Calculated properties

Formula  Space group  Functional  Energy of formation [eV per atom]
KCu₃Te₂  No. 12  DFT (r2SCAN)  -0.40
Ba2MgBr6  P-62m  r2SCAN+rVV10  -2.15
Cs₂CaOsH₆  No. 225  r2SCAN+rVV10  -0.23
LiCd₂Br₂Cl₃  No. 156  r2SCAN+D4  -1.43